First-principles data

r2SCAN run on CsCl-type RhSi finished: magnetic moment per atom = 0.00 μB/atom
r2SCAN+rVV10 run on HgScO₂ in R3̄m finished: magnetic moment per atom = 0.00 μB/atom
r2SCAN run on Mg₂NiH₄ in P4₁2₁2 finished: magnetic moment per atom = 0.00 μB/atom
r2SCAN+rVV10 run on KAu₄In₄ in P4₂/nmc finished: magnetic moment per atom = 0.00 μB/atom
r2SCAN+rVV10 run on Ag₂S in Cmcm finished: magnetic moment per atom = 0.00 μB/atom
r2SCAN run on Ti₂Cu₂SiP in P4mm finished: magnetic moment per atom = 0.00 μB/atom
r2SCAN run on Sc₂ZrAl₂C₃O₂ in R3m finished: magnetic moment per atom = 0.00 μB/atom
rev-vdW-DF2 run on Ag₂SeO₃ in P3 finished: magnetic moment per atom = 0.00 μB/atom
r2SCAN+rVV10 run on LaAlSi₂ in P3̄m1 finished: magnetic moment per atom = 0.00 μB/atom
r2SCAN+rVV10 run on K₃Au₄Zn₅ in Cm finished: magnetic moment per atom = 0.00 μB/atom
r2SCAN+rVV10 run on Ti₂WS₈ in Pm finished: magnetic moment per atom = 0.00 μB/atom
r2SCAN+rVV10 run on Li₂BaCdAs₂ in P2₁/c finished: magnetic moment per atom = 0.00 μB/atom
r2SCAN run on Hg₂SO₄ in P2/c finished: magnetic moment per atom = 0.00 μB/atom
r2SCAN run on RaBa₃ in Pm3̄m finished: magnetic moment per atom = 0.00 μB/atom
r2SCAN+rVV10 run on Cu₂ZnI₂Cl₄ in P2 finished: magnetic moment per atom = 0.00 μB/atom
PBEsol run on SbAsF₆ in Fdd2 finished: magnetic moment per atom = 0.00 μB/atom